Computed values

amorphous-phase InGaZnO4, O atom (of a hydroxyl; neighbours Zn at 1.94 Å (which has 4 O), In at 2.09 Å (5 O); H at 0.972 Å; 0.97 Å from the defect) at interstitial H (charge +1; as a hydroxyl; nearest metals In at 2.6 Å, Ga at 2.7 Å, Zn at 2.7 Å, Zn at 2.8 Å and Ga at 3.0 Å)
functional: HSE06 on r²SCAN geometries
remark: such values missed their lab check; a learned potential made the glass
quadrupole coupling C_Q of ¹⁷O: -6.38 MHz
field-gradient asymmetry η: 0.70